Calculated properties

| Compound | Space group | System | Method | Result |
|---|---|---|---|---|
| KGeF3 | - | (100) film, about 14 Å thick (on the ordered crystal's own axes), with Na for the outermost K | HSE | ionization energy 6.61 eV |
| monoclinic NiCu2Al2(010) surface | Cm | 3.5 Å thick film | HISS | computed band gap 0.00 eV |